| Crystal | Space group | Case | Theory | Remark | Result |
|---|---|---|---|---|---|
| Mn23B6 | Fm-3m | at 1.5 GPa | SevenNet-l3i5 (machine-learned potential) | - | polycrystalline longitudinal elastic wave velocity v_l 7.356 km s⁻¹; S-wave velocity of the polycrystalline material 3.825 km s⁻¹; elastic Debye temperature θ_D 593.6 K |
| GeZnSi₂O₆ | P3m1 | - | MACE-MPA-0 (machine-learned potential) | - | volume per atom 10.7 Å3/atom |
| B₅N₄P | Imm2 | - | WC | doubtful: it includes the strain energy of another functional's geometry | E_form -1.05 eV/atom |
| Rh₆PdCu | C2/m | - | DFT (PBEsol) | - | density of electronic states g(E) within roughly 0.2 eV on either side of the Fermi level 1.341 states/eV per atom |
| Pt9LiAg2 | P-3m1 | - | OFR2 | - | computed energy band gap 0.00 eV |
| GeSbSe | C2/m | - | r2SCAN+D3(BJ) | - | E_form -0.09 eV/atom |
| MgSc₂TiO | P4/mmm | - | MACE-MPA-0 (machine-learned potential) | - | lowest zone-center optical phonon frequency (negative if imaginary) 150.2 1/cm |
| Ta₄IrAg₃Al₄ | Amm2 | external pressure of 10 GPa | PET-MAD-S 1.6 (machine-learned potential) | - | volume per atom 15.2 Å3/atom |